{"formula": "gas-phase reaction NbF4(OiPr) → NbF4 + OiPr", "xc": "a collision-limit estimate on PBE0-D3(BJ)", "remark": "not checked against measurements", "log10 of an upper bound on the high-pressure rate constant in s⁻¹ (200 °C)": -22.8, "log10 of an upper bound on the high-pressure rate constant in s⁻¹ (300 °C)": -15.4, "log10 of an upper bound on the high-pressure rate constant in s⁻¹ (400 °C)": -10.3}
{"formula": "gas-phase reaction Rh(acac)(C2H4)2 → Rh(acac)(C2H4) + C2H4", "case": "acac: acetylacetonato", "xc": "a collision-limit estimate on CCSD(T)//PBE0-D3(BJ)", "remark": "not checked against measurements", "log10 of an upper bound on the high-pressure rate constant in s⁻¹ (200 °C)": -1.0, "log10 of an upper bound on the high-pressure rate constant in s⁻¹ (300 °C)": 2.5, "log10 of an upper bound on the high-pressure rate constant in s⁻¹ (400 °C)": 4.9}
{"formula": "the gas-phase reaction Pd(C5Me5)2 → Pd(C5Me5) + C5Me5", "xc": "a collision-limit estimate on PBE0-D3(BJ)", "remark": "not checked against measurements; a ground state's spin is unsure", "log10 of an upper bound on the high-pressure rate constant in s⁻¹ (200 °C)": -5.5, "log10 of an upper bound on the high-pressure rate constant in s⁻¹ (300 °C)": -0.7, "log10 of an upper bound on the high-pressure rate constant in s⁻¹ (400 °C)": 2.7}
{"formula": "gas-phase reaction MgCl(hmds) → MgCl + hmds", "case": "hmds: bis(trimethylsilyl)amido", "xc": "a collision-limit estimate on r²SCAN-D4//PBE0-D3(BJ)", "remark": "not checked against measurements", "log10 of an upper bound on the high-pressure rate constant in s⁻¹ (200 °C)": -22.5, "log10 of an upper bound on the high-pressure rate constant in s⁻¹ (300 °C)": -15.3, "log10 of an upper bound on the high-pressure rate constant in s⁻¹ (400 °C)": -10.3}